Calculated properties

fluorinated anatase TiO<sub>2</sub> (001) surface bearing 4.7 terminal F/nm², after 4.7 O/nm² were each substituted by 2 F, lateral cell area of 1.28 nm² by HSE06//r2SCAN+rVV10 (remark: a rebuilt layer, which a real surface needn't reach) -> shift of the vacuum level from the unmodified surface (against the potential deep in the slab) 0.66 eV